Calculated properties

| Compound | Space group | System | Theory | Sr–Se nearest-neighbour bond length for charge +2 [Å] | Δr(Sr) from the lattice site, q = +2 [Å] | Sr–Se nearest-neighbour bond length for charge 0 [Å] | Δr(Sr) from the lattice site, q = 0 [Å] | Sr–Se nearest-neighbour bond length for charge -2 [Å] | Δr(Sr) from the lattice site, q = -2 [Å] |
|---|---|---|---|---|---|---|---|---|---|
| cristobalite-like GeSe2 | I-42d | Sr_Ge defect | HSE06 | 2.88 | 2.08 | 2.86 | 2.55 | 2.90 | 0.07 |